First-principles data

At the r2SCAN level, NpHfN2Te in P21/m shows a density of states effective mass for electrons of 9.8 mₑ, a conduction-band effective DOS at 300 K of 7.6e+20 per cm³, a spacing of the two lowest conduction bands in the spin channel of the CBM of 0.01 eV, a hole effective mass mh* of 0.70 mₑ, a hole DOS mass mdh of 1.6 mₑ and an effective density of states in the valence band at 300 K of 5e+19 per cm³.
At the r2SCAN level, GeInS5Ta in P-1 shows an atomic volume of 25 Å^3/atom.
According to r2SCAN, CuLaOP in P4/nmm has a La-site Vzz of 5.94 ×10²¹ V/m², a La-site field-gradient asymmetry parameter of 0.00, an abs(CQ) for La of 29.6 MHz, a position of the highest-frequency peak in the lanthanum NQR spectrum of 6.34 MHz, a Cu-site Vzz of 0.30 ×10²¹ V/m² and a Cu-site field-gradient asymmetry parameter of 0.00.
At the r²SCAN+rVV10 level, Rb2Se3Ti in Cmcm shows a Rb 4p PDOS per atom integrated over occupied states of 6.0, a Rb 4p-band center vs. VBM (occupied states) of -10.95 eV, a Ti 3d PDOS per atom integrated over occupied states of 2.7, a Ti 3d-band center vs. VBM (occupied states) of -2.21 eV, a Se 4p PDOS per atom integrated over occupied states of 4.9 and a Se 4p-band center vs. VBM (occupied states) of -1.95 eV.
According to HSE06, ZnIn2SnO6 in R3 has a calculated bandgap energy of 3.0 eV.
At the r²SCAN+U level, Ba2Cr2CuF14Zn in C2/c shows a ⟨q_Bader⟩(Ba) of 1.76 e, a ⟨q_Bader⟩(Cu) of 1.45 e, a ⟨q_Bader⟩(Zn) of 1.55 e, a ⟨q_Bader⟩(Cr) of 2.05 e and a ⟨q_Bader⟩(F) of -0.76 e.
According to r2SCAN, CsF6HgIn in Imma has a calculated smallest same-k valence-to-conduction gap with SOC of 2.57 eV.
According to r2SCAN, CaO3Ti in Imma has a hull distance of 12 meV atom⁻¹, a crystal binding energy relative to isolated atoms of 6.49 eV atom⁻¹ and a volumetric mass density of 4.03 g/cm^3. Measurements on CaO3Ti (orthorhombic phase II, Pnma) find a density of 4.1 g/cm³ (298 K).
At the r2SCAN level, CuPd4Se8 in F-43m shows an elastic constant C11 of 79.3 GPa, an elastic constant C12 of 50.0 GPa and an elastic constant C44 of 27.8 GPa.
At the r²SCAN+rVV10 level, DyPaS4 in P2/m shows a CBM effective mass of 4.40 mₑ.
According to r2SCAN, Hf7O16Si in P-1 has an elastic constant C45 of 24.5 GPa, an elastic constant C46 of 5.2 GPa and an elastic constant C56 of 5.6 GPa.
At the r2SCAN level, AgCu2In in Fm-3m shows an In 5p PDOS per atom integrated over occupied states of 2.9 and an occupied In 5p band centre relative to EF of -3.50 eV.
According to r²SCAN+rVV10, CaNb2F12 in C2 has an elastic constant C46 of -3.7 GPa.
At the r2SCAN level, Hf3Ru2 in P4/mmm shows a real part ε1 of the complex permittivity for 633 nm light of 5.8 and an imaginary part of the relative permittivity at 633 nm of 22.
At the r2SCAN level, Ir5RhSc6 in Cmmm shows a shear modulus of elasticity of 73.3 GPa, an elastic modulus of 193 GPa, a Poisson coefficient of 0.32, a volumetric mass density of 11.1 g/cm^3, an incompressibility K of 176 GPa and a universal anisotropy index A^U of 0.14.
At the r2SCAN level, AlGe2V8 in C2/m shows a ρλ product along the least favorable axis of 39.2 ×10⁻¹⁶ Ω m².
According to r²SCAN+U+rVV10 shifted to the HSE06 gap, Br4Tl2V in Pbam has a static refractive index n(0) of 2.15, an ion-clamped dielectric constant of 4.61, a real refractive index (589 nm) of 2.25, an optical anisotropy Δn in the long-wavelength limit of 0.061, a birefringence at 589 nm of 0.064 and an absorption threshold for vertical transitions at α = 1 μm⁻¹ of 2.89 eV.
At the r²SCAN+rVV10 level, La2SbSe5 in Pbam shows a La 5d projected DOS at the Fermi level (states/eV per La atom) of 0.047, a La 4f projected DOS at the Fermi level (states/eV per La atom) of 0.044, a Sb 5s projected DOS at the Fermi level (states/eV per Sb atom) of 0.24, a Sb 5p projected DOS at the Fermi level (states/eV per Sb atom) of 0.043 and a Se 4p projected DOS at the Fermi level (states/eV per Se atom) of 0.33.
According to r2SCAN, CaIr4Sr in F-43m has a C_abs/V of a small sphere in water (400–700 nm) of 11 μm²/μm³ and a C_abs/V of a small sphere in water (700–1350 nm) of 2.3 μm²/μm³.
According to r2SCAN, K2HfH6 in P-62m has a hull distance of 0.0 meV atom⁻¹, a crystal binding energy relative to isolated atoms of 2.89 eV atom⁻¹, a volumetric mass density of 3.88 g/cm^3 and a formation energy per atom including spin-orbit coupling of -0.433 eV atom⁻¹.
According to r2SCAN, MnPtRhZn in F-43m has an absolute local spin moment on Mn including SOC of 3.92 μB.
At the r2SCAN level, BiC2FrO6 in C2/c shows a calculated lowest direct bandgap of 4.73 eV, a calculated electronic band gap Eg with SOC included of 3.87 eV and a calculated smallest same-k valence-to-conduction gap with SOC of 3.89 eV.
At the r2SCAN level, GaMg4Sr5 in P4/mmm shows a N(EF) of 0.80 per eV per atom.
At the HSE06 level, Cl6PaTl in C2/m shows a calculated lowest direct bandgap of 3.95 eV, a calculated electronic band gap Eg with SOC included of 3.69 eV and a calculated smallest same-k valence-to-conduction gap with SOC of 3.69 eV.